{"formula": "Zr2Rh2AsP", "sg": "P-4m2", "xc": "optB88-vdW", "effective mass of electrons [m_e]": 0.39}
{"formula": "SiGe5N8", "sg": "Cc", "xc": "LDA", "effective mass of electrons [m_e]": 0.32}
{"formula": "tetragonal AgClSeSr", "sg": "P4/nmm, no. 129", "xc": "MGGAC", "effective mass of electrons [m_e]": 0.33}
{"formula": "cubic InMgRhTi", "sg": "F-43m, no. 216", "xc": "PBEsol", "effective mass of electrons [m_e]": 1.21}